Calculations on the neutral point defect V_{Rh} (site 4 of 4) in Rh9MoTa2 in P4/mmm, No. 123 (supercell size: 48 atoms) with DFT-HSE06 yield a mean density of states in a window of roughly ±0.4 eV centred on E_F of 0.425 states/eV per atom.

With HISS, we obtain for the point defect Sb_{Si} in dimagnesium silicide in Pnma, No. 62 (1 in every 16 substituted) a mean density of states in a window of roughly ±0.4 eV centred on E_F of 0.110 states/eV per atom.

Calculations on Zn substituting for Pd (site 1 of 4) in YNb2Pd9 in I4/mmm (1 in 18) with DFT-PBEsol yield a mean density of states in a window of roughly ±0.4 eV centred on E_F of 0.451 states/eV per atom.

With AM05, we obtain for Fe2VTiTa2 in C2/m, No. 12 a mean density of states in a window of roughly ±0.4 eV centred on E_F of 1.108 states/eV per atom.

Calculations on the neutral point defect C_{i} in Ga2AgAu7Sb2 in I4/mmm, No. 139 (supercell size: 24 atoms) with DFT-HSE06 yield a mean density of states in a window of roughly ±0.4 eV centred on E_F of 0.310 states/eV per atom.

With DFT-r2SCAN, we obtain for a neutral Au-on-Bi antisite in Au7Bi in Fm-3m (32-atom cell) a mean density of states in a window of roughly ±0.4 eV centred on E_F of 0.277 states/eV per atom.

Calculations on the point defect Fe_{Cu} in L12-ordered CuAu3 (1 in every 8 substituted) with HISS yield a mean density of states in a window of roughly ±0.4 eV centred on E_F of 0.290 states/eV per atom, a spin polarization near the Fermi level of -20.91 %, a net spin magnetisation per cell of 3.484 Bohr magnetons and a maximum site-projected spin moment of 3.674 Bohr magnetons.

Calculations on the neutral point defect O_{i} in InAu6Mg in P-6m2, No. 187 (supercell size: 24 atoms) with DFT-PBEsol yield a mean density of states in a window of roughly ±0.4 eV centred on E_F of 0.286 states/eV per atom.

With HSE12s, we obtain for the point defect Hf_{Sc} in AuPdSc2 in P4/mmm, No. 123 (1 in every 16 substituted) a mean density of states in a window of roughly ±0.4 eV centred on E_F of 0.533 states/eV per atom.

With DFT-PBEsol, we obtain for the neutral point defect Bi_{Pt} in BiPtSb in P213, No. 198 (supercell size: 24 atoms) a mean density of states in a window of roughly ±0.4 eV centred on E_F of 0.400 states/eV per atom.

With r²SCAN+rVV10, we obtain for Cu substituting for Au in Ti3Co2Au3 in P-62m (1 in 9) a mean density of states in a window of roughly ±0.4 eV centred on E_F of 0.637 states/eV per atom.

Calculations on Co5TaTi6 in Immm, No. 71 with DFT-PBEsol yield a mean density of states in a window of roughly ±0.4 eV centred on E_F of 0.960 states/eV per atom, a spin polarization near the Fermi level of 7.92 %, a Hill-averaged shear modulus G_H of 56.78 GPa, an E_Hill of 153.9 GPa, a maximum site-projected spin moment of 0.543 Bohr magnetons and an isotropic Poisson ratio (VRH) of 0.355.